Computed values

compound & system & method & remark & result \\
\hline
Si(100)-(2×1) with coadsorbed OH and H (one pair per dimer, all OH along one edge of the dimer row) & band of the antisymmetric Hf-Cl stretch of Cl bonded to Hf (one mode per cell) at the reacting site after the step O-H* + HfCl4 → O-HfCl3* + HCl, cell area 1.2 nm² & rev-vdW-DF2 & not checked against measurements; the product may have lower forms; less sure, as it couples to atoms that were held & IR intensity per cell from the dynamic dipole normal to the surface 5.1 km/mol \\
amorphous SiO$_{2}$ with 4.1 OH/nm² & band of the antisymmetric C-H stretch of CH3 bonded to N (the lower in wavenumber of 2 such; 4 modes per cell) at the reacting site before the step O-H* + O-Hf(C5H5)(NMe2)2* → (O)2Hf(C5H5)(NMe2)* + HNMe2 (earlier: HfCp(NMe2)3 binds at O-H and loses NMe2 as HNMe2), cell area 1.5 nm² & DFT (PBEsol) & not checked against measurements; one small patch, and a learned potential made the glass & IR intensity per cell from the dynamic dipole normal to the surface 26 km/mol \\
β-Si$_{3}$N$_{4}$(0001) covered with NH$_{2}$ (6.0 nm⁻²) and NH (6.0 nm⁻²) & band of the N-H stretch of weakly hydrogen-bonded NH bonded to two Si (one mode per cell) at the reacting site before the step N-H* + SiMe3Cl → N-SiMe2Cl* + CH4, cell area 1.5 nm² & rev-vdW-DF2 & not checked against measurements & IR intensity per cell from the dynamic dipole normal to the surface 12 km/mol \\
HfO$_{2}$($\bar{1}$11) (monoclinic, hydroxylated, terminal OH 2.3/nm², bridging OH 2.3/nm²) & band of the torsion of OH bonded to Hf (3 modes per cell), cell area 1.3 nm² & DFT (PBEsol) & not checked against measurements & IR intensity per cell from the dynamic dipole normal to the surface 150 km/mol \\
hydroxylated α-Al2O3(0001), with 15.3 bridging OH per nm² & band of the Al-O stretch of OH bonded to two Al (mixed with the motion of the slab's own bonds; one mode per cell) at the reacting site after the step O-H* + SiCl4 → O-SiCl3* + HCl, 1.4 nm² cell & DFT (PBEsol) & not checked against measurements; the product may have lower forms; less sure, as it couples to atoms that were held; rough, from few k-points & in-plane infrared intensity I$_{x}$ + I$_{y}$ per cell 100 km/mol \\
H-covered Ge(001)-2×1, with its top layer of Si & band of the bend of H bonded to two Si (mixed with the bend of SiH bonded to two Ge; the higher in wavenumber of 2 such; one mode per cell) at the reacting site after the step H* + H* → H2(g) (with both atoms from the first of two neighbouring top atoms that aren't dimerised (SiH-H and SiH-H); each site atom also has an outer H), cell area 2.6 nm² & DFT (PBEsol) & not checked against measurements; the product may have lower forms; rough, from few k-points & in-plane infrared intensity I$_{x}$ + I$_{y}$ per cell 0.6 km/mol \\
Ru(0001) (clean) & band of the antisymmetric deformation of CH3 bonded to N (the lower in wavenumber of 2 such; 2 modes per cell) at the reacting site before the step NMe2* + H* → HNMe2 (earlier: HNMe2 dissociates at a bond to H), cell area 1.0 nm² & r2SCAN+rVV10 & not checked against measurements & IR intensity per cell from the dynamic dipole normal to the surface 0.4 km/mol \\